Computed values

According to r²SCAN, ScFe₆Ge₆ [P6/mmm, #191] has a density of states at the Fermi energy of 0.41 per eV per atom.
According to r²SCAN, SrY3Zn4 [P4/mmm] has a density of states at the Fermi energy of 0.75 per eV per atom.
At the r²SCAN level, TaFeGe [Pnma] shows a density of states at the Fermi energy of 0.44 per eV per atom.
According to r²SCAN, Rh₄PtZn₅ [P4/mmm, #123] has a density of states at the Fermi energy of 0.37 per eV per atom.
At the r²SCAN level, Ti3Pt4Zn2 [C2/m] shows a density of states at the Fermi energy of 0.72 per eV per atom.
At the r²SCAN level, NbAuZn₂ [P4/mmm, #123] shows a density of states at the Fermi energy of 0.33 per eV per atom.
At the r2SCAN+rVV10 level, Y₂TeSe [P6₃/mmc, #194] shows a density of states at the Fermi energy of 0.27 per eV per atom.
At the r2SCAN+rVV10 level, Ba2Sr4As3F2 [I4/mmm] shows a density of states at the Fermi energy of 0.25 per eV per atom.
According to r2SCAN+rVV10, Ba₂Pd₄GeBi₃ [P4̄m2, #115] has a density of states at the Fermi energy of 0.54 per eV per atom.
According to r²SCAN, Zr₂Mn₂In [Cmmm, #65] has a density of states at the Fermi energy of 0.83 per eV per atom.
At the r²SCAN level, Cu₃Au₂Zn₃ [Pmmm, #47] shows a density of states at the Fermi energy of 0.28 per eV per atom.
According to r²SCAN, Nb₃Co₈Pt [P3m1, #156] has a density of states at the Fermi energy of 0.95 per eV per atom.